{"formula": "HfTaNb", "sg": "P3m1, #156", "xc": "MACE-MPA-0 (machine-learned potential)", "ΔH_f [eV/atom]": 0.1}